First-principles data

- corundum-type In$_2$O$_3$ (R-3c, No. 167), (0001)-plane biaxial strain: +2%: PBE strain normal to the (0001) plane -1.927 %
- lanthanum yttrium aluminum oxide La$_2$YAlO$_6$ (R-3, No. 148): SevenNet-l3i5 (machine-learned potential) (remark: without LO-TO splitting) top optical phonon 661 cm⁻¹
- lanthanum vanadium oxide LaVO$_3$ (Pm-3m, No. 221), in the unit cell of NdVO$_3$: TPSS density of states within about 0.2 eV of the Fermi level 0.661 states/eV per atom
- Al$_3$PAs$_2$ (Imm2, No. 44), +2% [010] uniaxial strain, lateral dimensions fixed: PBE0@PBE computed smallest direct gap 2.927 eV
- InGaPAs (R3m), +1% biaxial strain in the (0001) plane: PET-OMat-S (machine-learned potential) energy relative to the unstrained cell 2.078 meV/atom, mean in-plane stress, positive in tension 1.303 GPa
- WRe3O12 (Pmm2), +0.8% uniaxial strain along [100]: rVV10 energy relative to the unstrained cell 0.669 meV/atom, uniaxial stress, positive in tension 1.843 GPa
- ScAlSi (P-6m2): PBE density of states within about 0.4 eV of the Fermi level 0.275 states/eV per atom, highest zone-centre vibration of the computed cell 465.8 cm⁻¹
- Ti$_2$N$_2$O (Cmc2$_1$, No. 36), strained +2.4% in shear between [100] and [001]: LDA (remark: doubtful) hole mass (harmonic mean over directions) 1.705 m_e